Computed values

compound & symmetry & system & functional & mean density of states in a window of roughly ±0.4 eV centred on E$_{F}$ [states/eV per atom] \\
\hline
Ti4SnSiN2 & P-6m2 & neutral Sn-on-Ti antisite (site 2 of 2), 32-atom cell & HSE06 & 0.439 \\
tetragonal Ag1 Pd4 Zn5 & P4/mmm & - & MS1 & 0.250 \\
cubic Ir1 Mo1 Nb1 Zr1 & F$\bar{4}$3m & neutral $\mathrm{Nb_{Zr}}$ defect, 32-atom supercell & HSE06 & 0.372 \\
trigonal N1 Ta1 V1 & P3m1 & $\mathrm{Mo_{Ta}}$ defect, sublattice concentration 1/9 & rev-vdW-DF2 & 0.558 \\
orthorhombic Rh5 Sb4 Sr2 & Fmmm & $\mathrm{Sn_{Sb}}$ defect, sublattice concentration 1/12 & r2SCAN & 0.512 \\
Ca3Co4Si4 & I-42m & Sb substituting for Si, 1 in 12 & HISS & 0.378 \\
trigonal In3 Ni2 & P$\bar{3}$m1 & $\mathrm{Cd_{Ni}}$ defect, sublattice concentration 1/12 & HSE12s & 0.238 \\
tetragonal Ga6 Mg1 Sc1 & P4/mmm & $\mathrm{Cd_{Ga}}$ defect (site 1 of 2), sublattice concentration 1/24 & PBEsol & 0.410 \\